Computed values

compound & system & theory & remark & lowest principal value of the elastic dipole (positive if it expands the crystal) (charge +2, Fermi level at the valence band top) [eV] & middle principal value of the elastic dipole (positive if it expands the crystal) (charge +2, Fermi level at the valence band top) [eV] & highest principal value of the elastic dipole (positive if it expands the crystal) (charge +2, Fermi level at the valence band top) [eV] \\
\hline
sapphire (aluminum(III) oxide) & Ge$_{\mathrm{Al}}$–La$_{\mathrm{Al}}$, in its lowest form at each charge & r2SCAN & the supercell may bias an open shell's anisotropy; not checked against measurements & 29.8 & 31.7 & 34.2 \\